Computed values

| Formula | Space group | System | Theory | Result |
|---|---|---|---|---|
| CH5NO2 | Pc, No. 7 | under 4 GPa | HSE06+D3 | computed band-gap energy 6.0 eV |
| Y3RhPd2Ga3 intermetallic | P-62m, No. 189 | at the lattice parameters of Sc3RhPd2Ga3 | HISS+SOC | D(E) averaged from about 0.2 eV below to about 0.2 eV above EF 0.448 states/eV per atom |